compound & case & theory & remark & result \\
\hline
amorphous indium-zinc oxide (5:1 In:Zn) & O atom (neighbours In at 2.09 Å (which has 5 O), In at 2.11 Å (5 O), In at 2.35 Å (6 O), In at 2.39 Å (6 O)), sample 2, generated by quenching, no defect introduced, smeared by 1 eV, energy axis anchored to the peak position measured for ZnO & r²SCAN with half a core hole & such values missed their lab check; a learned potential made the glass & O K-edge absorption threshold (taken at a cross-section of 0.25 Mb) 531.56 eV; O K-edge XAS centroid (528–548 eV) 538.03 eV; oxygen K-edge absorption peak energy (1st of 2 peaks) 533.6 eV; O K-edge photoabsorption peak location (no. 2 of 2) 536.2 eV \\
amorphous gallium-zinc oxide (1:2 Ga:Zn) & O atom (neighbours Ga at 1.80 Å (which has 4 O), Ga at 1.84 Å (5 O), Zn at 2.01 Å (4 O)), sample 4, generated by quenching, no defect introduced, smeared by 1 eV, energy axis anchored to the peak position measured for ZnO & LAK with a full core hole on r²SCAN geometries & such values missed their lab check; a learned potential made the glass & O K-edge absorption threshold (taken at a cross-section of 0.25 Mb) 532.65 eV; O K-edge XAS centroid (528–548 eV) 539.03 eV; oxygen K-edge absorption peak energy (1st of 4 peaks) 535.1 eV; O K-edge photoabsorption peak location (no. 2 of 4) 538.7 eV; O K-edge absorption peak energy (3rd of 4 peaks) 542.1 eV; O K-edge NEXAFS peak position (4th of 4) 544.1 eV \\
amorphous Ga-Zn oxide (Ga:Zn = 2:1) & O atom (neighbours Ga at 1.82 Å (which has 4 O), Ga at 1.84 Å (4 O), Zn at 2.05 Å (4 O)), defect-free, quenched sample 4, 1 eV broadening, energy scale calibrated to ZnO's measured peak & LAK with a full core hole on r²SCAN geometries & such values missed their lab check; a learned potential made the glass & O K-edge absorption threshold (taken at a cross-section of 0.25 Mb) 532.58 eV; O K-edge XAS centroid (528–548 eV) 538.59 eV; oxygen K-edge absorption peak energy (1st of 3 peaks) 534.7 eV; O K-edge photoabsorption peak location (no. 2 of 3) 536.7 eV; O K-edge absorption peak energy (3rd of 3 peaks) 544.6 eV \\
amorphous indium-zinc oxide (2:1 In:Zn) & O atom (neighbours Zn at 1.95 Å (which has 4 O), Zn at 2.02 Å (5 O), In at 2.18 Å (5 O), In at 2.44 Å (6 O)), sample 8, generated by quenching, no defect introduced, smeared by 1 eV, energy axis anchored to the peak position measured for ZnO & LAK with a full core hole on r²SCAN geometries & such values missed their lab check; a learned potential made the glass & O K-edge absorption threshold (taken at a cross-section of 0.25 Mb) 531.38 eV; O K-edge XAS centroid (528–548 eV) 538.25 eV; oxygen K-edge absorption peak energy (1st of 3 peaks) 533.0 eV; O K-edge photoabsorption peak location (no. 2 of 3) 535.0 eV; O K-edge absorption peak energy (3rd of 3 peaks) 538.8 eV \\